Simulation summary

r2SCAN+rVV10 predicts that C20H13IO2S (space group P-1, No. 2) has a convex hull distance ΔE_hull of 244 meV/atom, an atomization energy per atom of 5.28 eV atom⁻¹, a theoretical density of 1.83 g cm⁻³ and a formation energy per atom including spin-orbit coupling of -0.011 eV atom⁻¹.